Computed values

[LAK ΔSCF on r2SCAN geometries] a-InGaZnO (In:Ga:Zn = 3:1:2), Zn atom (neighbours O at 1.92, 2.00, 2.10, 2.14 and 2.21 Å; nearest metal Ga at 2.97 Å), defect-free, melt-quenched sample 1 (remark: not checked against measurements; a learned potential made the glass): Zn 2p chemical shift in binding energy, referenced to the average of all Zn sites in the defect-free film = -0.37 eV
[HSE06 ΔSCF] amorphous HfO2 on amorphous In3GaZn2O8, Zn atom (bonded to 3 O at 1.91 to 2.01 Å and 1 N at 2.07 Å; bonded to the added N; 1.4 Å into the amorphous In3GaZn2O8 from the interface) at N on O's site with added H (charge 0; 2.4 Å into the amorphous In3GaZn2O8 from the interface) in a stack (remark: atoms' shifts narrowly missed their lab check; one small model of the interface; a lower structure may be missing): ΔE_B(Zn 2p) referenced to the average line position inside the a-In3GaZn2O8 layer without the defect = -0.09 eV
[LAK ΔSCF on r2SCAN geometries] a-InGaZnO (In:Ga:Zn = 4:1:1), Zn atom (neighbours O at 1.91, 2.02, 2.16 and 2.16 Å; H at 1.73 Å; nearest metal In at 2.98 Å; 1.73 Å from the defect) at an O vacancy holding one H (charge -1; as H on metal; the missing O was bonded to 2 In, 1 Ga and 1 Zn; nearest metals Zn at 1.8 Å, In at 1.8 Å, Zn at 2.5 Å, In at 2.7 Å and In at 3.5 Å) (remark: not checked against measurements; a learned potential made the glass; it may ionize in a larger cell; metals trap two of the electrons, and in HSE06 such forms are almost never as stable as charge +1; without the cell's charged background, about 0.2 eV higher per unit of positive charge): Zn 2p chemical shift in binding energy, referenced to the average of all Zn sites in the defect-free film = 0.02 eV
[HSE06 ΔSCF on r2SCAN geometries] a-InGaZnO (In:Ga:Zn = 5:1:6), metal with a share of the trapped electrons at an O vacancy holding one H (charge -1; with two electrons trapped on metals) (remark: not checked against measurements; a learned potential made the glass; without the cell's charged background, about 0.2 eV higher per unit of positive charge; most sites may ionize in a larger cell; most sites are probably less stable than at charge +1): mean Zn 2p core-level binding-energy shift over 5 Zn sites (relative to the Zn mean in the defect-free film) = -0.34 eV, minimum Zn 2p core-level binding-energy shift over 5 Zn sites (relative to the Zn mean in the defect-free film) = -0.56 eV, Zn 2p binding energy minus its mean over Zn atoms in the defect-free film, highest of 5 sites where the atom in question is Zn = -0.07 eV
[PBEsol ΔSCF on r2SCAN geometries] AlN, Zn replacing Al complexed with H in an interstitial position, charge 0, atom: Zn with 1 H at 1.78 Å and 4 N at 1.94 to 2.43 Å, part of the defect (remark: such values missed their lab check, which had only other elements): Zn 2p core-level binding energy shift relative to substitutional Zn on the Al site in charge state -1 = 1.32 eV
[LAK ΔSCF on r2SCAN geometries] amorphous InGaZnO4, Zn atom (neighbours O at 2.00, 2.01, 2.03, 2.03 and 2.17 Å; nearest metal In at 3.04 Å; 2.41 Å from the defect) at interstitial H (charge +1; as a hydroxyl; nearest metals Zn at 2.3 Å, Zn at 2.4 Å, Zn at 2.5 Å, In at 2.5 Å and In at 2.7 Å) (remark: not checked against measurements; a learned potential made the glass; without the cell's charged background, about 0.2 eV higher per unit of positive charge): Zn 2p chemical shift in binding energy, referenced to the average of all Zn sites in the defect-free film = -0.19 eV
[HSE06 ΔSCF] a-Al2O3 on a-InGaZn4O7, Zn atom (bonded to 3 O at 1.86 to 1.94 Å; 3.4 Å from the defect's centre; 1.8 Å into the amorphous InGaZn4O7 from the interface) at an O vacancy with 2 N in place of 2 O beside it (charge +2; 1.2 Å into the amorphous Al2O3 from the interface) in a stack (remark: atoms' shifts narrowly missed their lab check; one small model of the interface; includes a wider rearrangement of the stack): Zn 2p core-level shift (CLS) referenced to the same atom in the defect-free cell = 0.54 eV
[PBEsol ΔSCF on HSE06 geometries] a-HfO2 on a-InGa3Zn2O8, Zn atom (bonded to 1 F at 1.96 Å and 3 O at 2.02 to 2.04 Å; bonded to the added F; 2.3 Å into the amorphous InGa3Zn2O8 from the interface) at an O vacancy with added F (charge +1; 0.8 Å into the amorphous InGa3Zn2O8 from the interface) in a stack (remark: atoms' shifts narrowly missed their lab check; one small model of the interface; includes a wider rearrangement of the stack): ΔE_B(Zn 2p) referenced to the average line position inside the a-InGa3Zn2O8 layer without the defect = 0.55 eV, initial-state Zn 2p CLS vs. the mean line of the defect-free a-InGa3Zn2O8 interior = 0.31 eV, core-hole relaxation contribution to the Zn 2p chemical shift vs. the defect-free a-InGa3Zn2O8 interior average = 0.24 eV